Calculated properties

RPBE on r2SCAN geometries predicts that one impact of a neutral 25 eV Kr atom on initially clean buckled-dimer Si(100)-p(2×2) with 13.5 F atoms added per nm² (normal-incidence trajectory, lateral offset 0.72 Å from F (1.0 Å above top) and 1.81 Å from Si (0.2 Å below top), T = 0 K) (remark: not checked against measurements; a longer run might end differently; one trajectory, not a mean) has a lasting energy change (of the relaxed slab and whatever left it, at rest, over the untouched slab and the free projectile) of 1.58 eV.
r²SCAN predicts that one impact of a neutral 25 eV Kr atom on amorphous SiO2 with free OH at a surface density of 1.4 groups/nm² (normal incidence, impact line 0.34 Å from an O atom 0.6 Å below the top and 1.46 Å from a Si atom 1.2 Å below the top, slab at 0 K) (remark: not checked against measurements; a longer run might end differently; one trajectory, not a mean; a learned potential made the glass; too near zero to tell its sign) has a lasting energy change (of the relaxed slab holding the Kr and whatever left it, at rest, over the untouched slab and the free projectile) of -0.10 eV.